Computed values

Compound	Space group	Method	Remark	Result
In₂CrTe₆	C2/c	r2SCAN+rVV10	-	maximum on-site magnetic moment 3.18 μB; saturation magnetization 0.00 T; ferromagnetic stabilization energy relative to the lowest competing magnetic order -2 meV per magnetic atom
PbSe₂	Pa3̄	r2SCAN with spin-orbit coupling	-	signed inversion gap at the r2SCAN level (positive if normal, negative if inverted) 0.12 eV
Al₂MoSe₄	P1̄	r2SCAN+rVV10	-	formation energy from the elements -0.80 eV atom⁻¹
Fe₄AlGeSi₃	P4mm	r2SCAN meta-GGA	-	magnetization M 0.00 μB/atom
CuFeRh2O5	Cmc21	r2SCAN+U+rVV10	-	theoretical density 7.22 g/cm3; energy relative to competing phases 159 meV/atom
TiTaMn₂	Fm3̄m	DFT (PBEsol)	-	shear modulus μ 96 GPa; Young's modulus E 252 GPa
WMo2O7	P63	r2SCAN+rVV10	-	theoretical density 7.27 g/cm3; energy relative to competing phases 74 meV/atom; crystal binding energy relative to isolated atoms 6.19 eV atom⁻¹
Zr5GaBi	Pnma	r2SCAN meta-GGA	-	formation energy from the elements -0.35 eV atom⁻¹
CuSnSbS₄	Pnma	r2SCAN+rVV10	-	magnetization M 0.00 μB/atom
CaCoCrWSe6	P-1	r2SCAN meta-GGA	the magnetic order is undecided	maximum on-site magnetic moment 3.00 μB; saturation magnetization 0.11 T; absolute DOS spin polarization at E_F 29 %; ferromagnetic stabilization energy relative to the lowest competing magnetic order -9 meV per magnetic atom
CoMnBO5	P-1	r2SCAN+U	the magnetic order is undecided	maximum on-site magnetic moment 2.53 μB; saturation magnetization 0.00 T; ferromagnetic stabilization energy relative to the lowest competing magnetic order -14 meV per magnetic atom
Mg₄V₃O₇	R3̄	r2SCANh	-	calculated bandgap 3.01 eV
orthorhombic Ta₃N₅	-	r2SCANh	-	magnetization M 0.00 μB/atom
Sc4B	Cmcm	r2SCAN meta-GGA	-	V/N 20.6 Å3/atom
SrScZrN₃	C2/c	r2SCAN meta-GGA	-	V/N 15.1 Å3/atom
monoclinic AgO	-	r2SCAN+U	-	magnetization M 0.00 μB/atom